* trigonal Ge3Hg4SiTe4 in P3m1, -0.75% (0001) biaxial strain: PBEsol (remark: without LO-TO splitting) highest phonon wavenumber at q = 0 (without LO–TO splitting) 230 1/cm
* Nb5Pd in Cmmm, +1% biaxial strain in the (010) plane: PBEsol (remark: without LO-TO splitting) highest phonon wavenumber at q = 0 (without LO–TO splitting) 232 1/cm
* orthorhombic Al3AsNP in Imm2, ε_[010] = +1%, uniaxial: r2SCAN (remark: without LO-TO splitting) highest phonon wavenumber at q = 0 (without LO–TO splitting) 530 1/cm
* monoclinic Be2F5Rb in C2: r2SCAN (remark: without LO-TO splitting) highest phonon wavenumber at q = 0 (without LO–TO splitting) 970 1/cm
* Rh2ZnGa in P4/mmm: PBEsol (remark: without LO-TO splitting) highest phonon wavenumber at q = 0 (without LO–TO splitting) 237 1/cm
* orthorhombic Lu3NbO7 in Cmcm: HSE06 (remark: without LO-TO splitting) highest phonon wavenumber at q = 0 (without LO–TO splitting) 945 1/cm
* monoclinic Au2GeS2Se2Zn in C2: r2SCAN (remark: without LO-TO splitting) highest phonon wavenumber at q = 0 (without LO–TO splitting) 376 1/cm
* orthorhombic CuNiRhZr in Pmmm: PET-OMAD-S (machine-learned potential) (remark: without LO-TO splitting) highest phonon wavenumber at q = 0 (without LO–TO splitting) 238 1/cm
* Ti2S2SeTe in P3m1: optB88-vdW (remark: without LO-TO splitting) highest phonon wavenumber at q = 0 (without LO–TO splitting) 351 1/cm
* monoclinic Cl2GaI in C2/m, external pressure of 6 GPa: LDA (remark: without LO-TO splitting) highest phonon wavenumber at q = 0 (without LO–TO splitting) 430 1/cm
* orthorhombic SnP3 (tin triphosphide) in Pmm2, with the lattice vectors of SnAs3: LDA (remark: without LO-TO splitting) highest phonon wavenumber at q = 0 (without LO–TO splitting) 341 1/cm
* tetragonal TiSiO4 (titanium orthosilicate) in I-4: PBEsol (remark: without LO-TO splitting) highest phonon wavenumber at q = 0 (without LO–TO splitting) 1071 1/cm
* La6IrO12 in R-3, +0.8% uniaxial strain along [0001]: PBEsol (remark: without LO-TO splitting) highest phonon wavenumber at q = 0 (without LO–TO splitting) 654 1/cm
* tetragonal AuTiZr2 in P4/mmm, (100)-plane biaxial strain: +1.6%, cell clamped out of plane: r2SCAN (remark: without LO-TO splitting) highest phonon wavenumber at q = 0 (without LO–TO splitting) 223 1/cm
* rhombohedral KAuF6 (potassium hexafluoroaurate) in R-3m: r2SCAN (remark: without LO-TO splitting) highest phonon wavenumber at q = 0 (without LO–TO splitting) 625 1/cm
* cubic AgBC4N4 (silver tetracyanoborate) in P-43m, ε_[111] = +2.25%, uniaxial: r2SCAN (remark: without LO-TO splitting) highest phonon wavenumber at q = 0 (without LO–TO splitting) 2322 1/cm
* SiGe9 in I-4m2: GFN1-xTB (tight binding) (remark: without LO-TO splitting) highest phonon wavenumber at q = 0 (without LO–TO splitting) 313 1/cm
* monoclinic BCuO2 in C2/m: MACE-MPA-0 (machine-learned potential) (remark: without LO-TO splitting) highest phonon wavenumber at q = 0 (without LO–TO splitting) 1027 1/cm
* ZrAuGa in P63/mmc: PET-OMat-S (machine-learned potential) (remark: without LO-TO splitting) highest phonon wavenumber at q = 0 (without LO–TO splitting) 215 1/cm
* tetragonal AlCaMgZn2 in I-4m2, (001)-plane biaxial strain: +1.5%, cell clamped out of plane: HSE06 (remark: without LO-TO splitting) highest phonon wavenumber at q = 0 (without LO–TO splitting) 249 1/cm
* orthorhombic Bi2BrIS2 in Pmm2: rev-vdW-DF2 (remark: without LO-TO splitting) highest phonon wavenumber at q = 0 (without LO–TO splitting) 207 1/cm
* AgZn2GaS4 in I-42m: PET-OMat-S (machine-learned potential) (remark: without LO-TO splitting) highest phonon wavenumber at q = 0 (without LO–TO splitting) 339 1/cm
* tetragonal Al3LaNi in I4mm: PBEsol (remark: without LO-TO splitting) highest phonon wavenumber at q = 0 (without LO–TO splitting) 319 1/cm
* trigonal I6PbTlY in P312: r2SCAN (remark: without LO-TO splitting) highest phonon wavenumber at q = 0 (without LO–TO splitting) 155 1/cm